gaseous InMe2(OMe), name: methoxodimethylindium by ωB97M-V//ωB97X-D3(BJ) → E(cation, optimized) − E(cation, neutral geometry) -0.81 eV
gaseous W(iPr)F5, name: pentafluoro(isopropyl)tungsten by ωB97M-V//ωB97X-D3(BJ) (remark: DFT may falsely share the charge between the ion's pieces) → energy change of the cation on relaxation from the neutral geometry (cation consists of weakly bound fragments) -2.01 eV
gaseous MgCp(SH), name: (cyclopentadienyl)(sulfanyl)magnesium by ωB97M-V//ωB97X-D3(BJ) → E(cation, optimized) − E(cation, neutral geometry) -0.23 eV
gaseous SnCl3(NH2), name: amidotrichlorotin by ωB97M-V//ωB97X-D3(BJ) → E(cation, optimized) − E(cation, neutral geometry) -0.97 eV, anion energy change on optimisation from the neutral molecule's geometry -1.41 eV
gaseous HfF4(SMe2), name: (dimethyl sulfide)tetrafluorohafnium by ωB97M-V//ωB97X-D3(BJ) → energy change of the cation on relaxation from the neutral geometry (cation consists of weakly bound fragments) -1.18 eV
gaseous [Al(NMe2)3]2, name: tris(dimethylamido)aluminium dimer by ωB97M-V//ωB97X-D3(BJ) → positive-ion energy change on relaxing from the neutral's geometry (ion undergoes rearrangement) -0.75 eV
gaseous SeMeCl, name: chloro(methyl)selenium by ωB97M-V//ωB97X-D3(BJ) → E(cation, optimized) − E(cation, neutral geometry) -0.09 eV
gaseous Ru(CO)4(PF3), name: tetracarbonyl(trifluorophosphine)ruthenium by ωB97M-V//ωB97X-D3(BJ) → E(cation, optimized) − E(cation, neutral geometry) -1.01 eV
gaseous CFBrI2, name: bromofluorodiiodomethane by ωB97M-V//ωB97X-D3(BJ) → positive-ion energy change on relaxing from the neutral's geometry (ion undergoes rearrangement) -0.31 eV, anion energy change on optimisation from the neutral molecule's geometry -0.78 eV
gaseous WH2F3, name: trifluorodihydridotungsten by ωB97M-V//ωB97X-D3(BJ) → E(cation, optimized) − E(cation, neutral geometry) -0.40 eV
gaseous MgCl(NH2), name: amidochloromagnesium by ωB97M-V//ωB97X-D3(BJ) → E(cation, optimized) − E(cation, neutral geometry) -0.28 eV, anion energy change on optimisation from the neutral molecule's geometry -0.38 eV
gaseous MoO(Me-amd)2, name: bis(N,N'-dimethylacetamidinato)oxomolybdenum by ωB97M-V//ωB97X-D3(BJ) → E(cation, optimized) − E(cation, neutral geometry) -0.21 eV
gaseous RhMe3, name: trimethylrhodium by ωB97M-V//ωB97X-D3(BJ) → E(cation, optimized) − E(cation, neutral geometry) -0.16 eV
gaseous NiO, name: nickel monoxide by ωB97M-V//ωB97X-D3(BJ) → E(cation, optimized) − E(cation, neutral geometry) 0.00 eV
gaseous GaCl2(AsH3), name: (arsine)dichlorogallium by ωB97M-V//ωB97X-D3(BJ) → E(cation, optimized) − E(cation, neutral geometry) -1.31 eV, anion energy change on optimisation from the neutral molecule's geometry -1.10 eV
gaseous MnMe2, name: dimethylmanganese by ωB97M-V//ωB97X-D3(BJ) (remark: spin-contaminated) → E(cation, optimized) − E(cation, neutral geometry) -1.11 eV
gaseous RhMeCl, name: chloro(methyl)rhodium by ωB97M-V//ωB97X-D3(BJ) → E(cation, optimized) − E(cation, neutral geometry) -0.13 eV, anion energy change on optimisation from the neutral molecule's geometry -0.49 eV
gaseous SiCl(NH2), name: amidochlorosilicon by ωB97M-V//ωB97X-D3(BJ) → E(cation, optimized) − E(cation, neutral geometry) -0.52 eV
gaseous AsCl2(SH), name: dichloro(sulfanyl)arsine by ωB97M-V//ωB97X-D3(BJ) → E(cation, optimized) − E(cation, neutral geometry) -0.32 eV
gaseous SnMe3(OiPr), name: isopropoxotrimethyltin by ωB97M-V//ωB97X-D3(BJ) → E(cation, optimized) − E(cation, neutral geometry) -0.53 eV
gaseous MoF2(OH), name: difluoro(hydroxo)molybdenum by ωB97M-V//ωB97X-D3(BJ) → E(cation, optimized) − E(cation, neutral geometry) -0.67 eV
gaseous PdMe2, name: dimethylpalladium by ωB97M-V//ωB97X-D3(BJ) → E(cation, optimized) − E(cation, neutral geometry) -0.07 eV
gaseous CF3C≡CF, name: tetrafluoropropyne by ωB97M-V//ωB97X-D3(BJ) → E(cation, optimized) − E(cation, neutral geometry) -0.39 eV
gaseous Ru(CO)2(PMe3), name: dicarbonyl(trimethylphosphine)ruthenium by ωB97M-V//ωB97X-D3(BJ) → E(cation, optimized) − E(cation, neutral geometry) -0.26 eV, anion energy change on optimisation from the neutral molecule's geometry -0.24 eV
gaseous NbBr3, name: niobium tribromide by ωB97M-V//ωB97X-D3(BJ) → E(cation, optimized) − E(cation, neutral geometry) -0.22 eV, anion energy change on optimisation from the neutral molecule's geometry -0.30 eV
gaseous AlMe2Cl, name: chlorodimethylaluminium (DMAC) by ωB97M-V//ωB97X-D3(BJ) → E(cation, optimized) − E(cation, neutral geometry) -0.60 eV
gaseous TaCl3, name: tantalum trichloride by ωB97M-V//ωB97X-D3(BJ) (remark: a ground state's spin is unsure; spin-contaminated) → E(cation, optimized) − E(cation, neutral geometry) -0.14 eV, anion energy change on optimisation from the neutral molecule's geometry -0.31 eV
gaseous Sc(SiH3)3, name: tris(silyl)scandium by ωB97M-V//ωB97X-D3(BJ) → positive-ion energy change on relaxing from the neutral's geometry (ion undergoes rearrangement) -2.67 eV, anion energy change on optimisation from the neutral molecule's geometry -0.31 eV
gaseous SiH2I, name: iodosilyl radical by ωB97M-V//ωB97X-D3(BJ) → E(cation, optimized) − E(cation, neutral geometry) -0.84 eV, anion energy change on optimisation from the neutral molecule's geometry -0.76 eV
gaseous BCl3(thf), name: trichloro(tetrahydrofuran)boron by ωB97M-V//ωB97X-D3(BJ) → E(cation, optimized) − E(cation, neutral geometry) -0.57 eV
gaseous AsH2(OMe), name: methoxyarsine by ωB97M-V//ωB97X-D3(BJ) → E(cation, optimized) − E(cation, neutral geometry) -1.10 eV
gaseous MgCp2, name: bis(cyclopentadienyl)magnesium by ωB97M-V//ωB97X-D3(BJ) → E(cation, optimized) − E(cation, neutral geometry) -0.17 eV